Ni13Ga9 (C2/m) / r2SCAN / B0 175 GPa
Ga5Co6Mg (Immm, #71) / r2SCAN / B0 148 GPa
BiPd2Ca2 (Immm, #71) / r2SCAN / B0 66 GPa
MgTi2P3O12 (R-3c, #167) / r2SCAN+U / B0 136 GPa